We ran RPBE + transition-state theory with a kT/h prefactor on a Si dangling bond (backed by three O) near the interface of SiO2 on the polar faces of 4H-SiC (4.6 Å into the amorphous SiO2 from interface 1, the Si face, (0001), of 4H-SiC against SiO2, total charge 0, reaction: Si-H + HCl → Si-Cl + H2) (remark: one path at one site in one model; the products have a lower arrangement; not checked against measurements) and found that its log10 of the zero-point-corrected reverse rate per second (at 125 °C) is -14.3 and its log10 of the zero-point-corrected reverse rate per second (at 400 °C) is -2.9.